First-principles data

Crystal & Symmetry & System & Theory & Remark & Result \\
\hline
Y5Ir3 & P63/mcm & (10-10) surface, ending in Y over Y and Ir and, on the other side, ending in YIr over Y & DFT (r2SCAN) & - & mean surface energy 1.25 J/m²; mean tensile surface stress averaged over directions 1.2 N/m \\
BaTi5O11 & P21/c & neutral O vacancy, site 4e at 0.51 0.57 0.11, O-rich & DFT (r2SCAN) & - & unrelaxed formation energy 5.81 eV \\
SnGeS$_3$ & No. 14 & $\mathrm{N_{S}}$, site 4e at 0.05 0.68 0.92 & hybrid DFT (HSE06) & further charges may be stable & transition level above valence band (0/-1) 0.09 eV; transition level below conduction band (0/-1) 2.08 eV \\
ZrS3 & P21/m & As on S's site, site 2e at 0.03 0.25 0.83 & r²SCAN+rVV10 with HSE06 band edges & - & transition level above valence band (+3/+2) 0.04 eV; transition level below conduction band (+3/+2) 1.95 eV; transition level above valence band (+2/+1) 0.49 eV; transition level below conduction band (+2/+1) 1.49 eV; transition level above valence band (+1/0) 1.02 eV; transition level below conduction band (+1/0) 0.96 eV \\
dipalladium silicide (Pd$_2$Si) & No. 62 & Pd/Si site exchange, charge: 0 & DFT (r2SCAN) & - & energy to exchange two nearby atoms 2.75 eV \\
Ba$_2$CaO$_2$F$_2$(101) & No. 139 & top layer a half-occupied layer of CaO, then F & DFT (r2SCAN) & - & outer atoms move out from slab middle (Ca) -0.18 Å; outer atoms move out from slab middle (O) -0.18 Å \\
CsErZnSe$_3$ & No. 63 & $\mathrm{F_{Se}}$, site 8f at 0 0.38 0.56, in the growth that favours it most & r²SCAN+rVV10 with HSE06 band edges & - & formation energy with Fermi level in mid gap 1.27 eV \\
Ba$_5$Ta$_2$O$_9$(O$_2$) & No. 15 & neutral $\mathrm{V_{O}}$, site 8f at 0.11 0.46 0.5, O-rich & DFT (r2SCAN) & - & formation energy 1.0 eV \\